DFT results

Task: estimate the harmonic phonons (r2SCAN+U, with PBEsol+U's Born charges) result for popovite (Cu5O2(AsO4)2) (element: Cu).
Answer: root-mean-square displacement of Cu along one axis at 0 K by r2SCAN+U 0.0443 Å and root-mean-square displacement of Cu along one axis at 298 K by r2SCAN+U 0.094 Å